DFT results

With r²SCAN, we obtain for ordered Zr0.5Ti0.5SeTe (Pm, monoclinic) a mean density of states in a window of roughly ±0.2 eV centred on EF of 0.255 states/eV per atom.
With WC, we obtain for the (001) surface of W2MoSi6 (C2/m) (8.9 Å film) a mean density of states in a window of roughly ±0.2 eV centred on EF of 0.485 states/eV per atom.
Calculations on the (110) surface of CoCu3 (Fm-3m) (8.1 Å film) with PBE yield a mean density of states in a window of roughly ±0.2 eV centred on EF of 1.119 states/eV per atom, a DOS spin polarization near EF of -65.99 % and a maximum local spin moment of 1.641 μB.
With r²SCAN, we obtain for a (100) slab of Ru-Co compound RuCo2 (thickness ≈ 9 Å, indexed as {10-12} in the underlying hexagonal cell) a mean density of states in a window of roughly ±0.2 eV centred on EF of 1.168 states/eV per atom, a DOS spin polarization near EF of -14.90 % and a maximum local spin moment of 2.016 μB.